First-principles data

According to DFT (PBEsol), Sc$_6$B$_2$InSn in Fm-3m has an E$_{form}$ of -0.5 eV/atom. According to MACE-MPA-0 (machine-learned potential), TaNi$_2$ in P6/mmm has an E$_{form}$ of -0.2 eV/atom. At the DFT (PBEsol) level, In2TeS in Pmn21 (-1.2% uniaxial strain along [001]) (remark: without LO-TO splitting) shows a highest phonon wavenumber at q = 0 (without LO–TO splitting) of 292 cm⁻¹. According to HSE12s, LaLu$_2$In in P4/mmm has a cell volume per atom of 31 Å^3/atom. According to revTPSS, TiRuRhIn in F-43m has a DOS within ~0.2 eV of E$_F$ of 0.145 states/eV per atom. At the r²SCAN+D3(BJ) level, SiBr4 in I-42m (at 2 GPa) (remark: without LO-TO splitting) shows a highest phonon wavenumber at q = 0 (without LO–TO splitting) of 479 cm⁻¹. According to RPA@r²SCAN, Ti4InO2S in P-6m2 has an E$_{form}$ of -1.7 eV/atom. At the hybrid DFT (HSE06) level, Ta2NbSiC4 in P3m1 shows a DOS within ~0.2 eV of E$_F$ of 0.375 states/eV per atom, a Hill-averaged shear modulus G$_H$ of 85.66 GPa, a Young's modulus (Voigt–Reuss–Hill average) of 227.5 GPa, a single-crystal elastic constant C11 of 355.0 GPa, a single-crystal elastic constant C12 of 139.2 GPa and a single-crystal elastic constant C13 of 151.0 GPa. At the DFT (r2SCAN) level, CdMgSTe in Pmm2 ((100) biaxial strain, ε = -2.25%) shows a cell volume per atom of 28 Å^3/atom. According to PET-OMat-S (machine-learned potential), Ti$_2$IrNiCu$_2$Al$_2$ in P-4m2 has a cell volume per atom of 14 Å^3/atom. According to MACE-MPA-0 (machine-learned potential), Sc$_3$Ni$_2$Zn in P4/mmm has a single-crystal elastic constant C44 of 44.39 GPa, a VRH Poisson's ratio of 0.287, a longitudinal sound speed in the polycrystalline material of 5.320 km s⁻¹, a transverse sound velocity v$_t$ of the polycrystalline aggregate of 2.909 km s⁻¹ and an elastic Debye temperature θ$_D$ of 376.9 K. At the DFT (PBEsol) level, Ti3MoCu2 in P-3m1 shows a cell volume per atom of 14 Å^3/atom.